rhombohedral Pb4Se5Sr [R-3m, #166]; r2SCAN+rVV10; shear modulus 30 GPa; Young's modulus 75 GPa
orthorhombic Br2F2Rb2Sn [Pnma, #62]; r2SCAN+rVV10; shear modulus 7 GPa; Young's modulus 18 GPa
corundum-type Mg4O9Ta2; r2SCAN; shear modulus 86 GPa; Young's modulus 219 GPa
orthorhombic Cd2O4Si [Fddd, #70]; r2SCAN; shear modulus 45 GPa; Young's modulus 122 GPa
hexagonal B6NbTiV [P-6m2, #187]; r2SCAN; shear modulus 240 GPa; Young's modulus 552 GPa
cubic BiNaTe2 [Fd-3m, #227]; r2SCAN+rVV10; shear modulus 20 GPa; Young's modulus 50 GPa
orthorhombic Au2Zn3 [Cmcm, #63]; r2SCAN+rVV10; shear modulus 37 GPa; Young's modulus 102 GPa
orthorhombic AlGeN3Zn [C222, #21]; r2SCAN; shear modulus 113 GPa; Young's modulus 285 GPa
tetragonal Ir2Ni2Pt [I4/mmm, #139]; PBEsol; shear modulus 145 GPa; Young's modulus 375 GPa
Ti2CBr2 [P-3m1]; r2SCAN+D4; shear modulus 35 GPa; Young's modulus 88 GPa
tetragonal AgAs3Hg2O12Sr2 [I41/acd, #142]; r2SCAN; shear modulus 22 GPa; Young's modulus 61 GPa
rhombohedral ScTe [R-3m, #166]; r2SCAN+rVV10; shear modulus 36 GPa; Young's modulus 93 GPa